DFT results

Q: What does r2SCAN give for CdZn3SSe2Te in P1, #1 (+1.6% uniaxial strain along [001])?
A: The mean atomic volume is 24.8 Å³ per atom.

Q: What does HISS give for Zn3CuMgO5 in Imm2, #44?
A: The mean atomic volume is 11.7 Å³ per atom.

Q: What does PET-OMat-S (machine-learned potential) give for Ga7P2As2Sb3 in R3m, #160?
A: The mean atomic volume is 25.6 Å³ per atom.

Q: What does HSE06 give for Na2LaScSeS3 in Pm (+2% biaxial strain in the (010) plane)?
A: The mean atomic volume is 24.4 Å³ per atom.